formula, symmetry, method, result
intermetallic TiCu₄, "I4/m, tetragonal", DFT (PBEsol), K0 163 GPa
Sc4SnO2Se, P-6m2, r2SCAN meta-GGA, atomic volume 16 A^3/atom
CaMgAl, P-62m, PET-OMat-S (machine-learned potential), atomic volume 26 A^3/atom
BaSrPCl, "R3m, rhombohedral", r2SCAN meta-GGA, electron band mass 0.49 m_e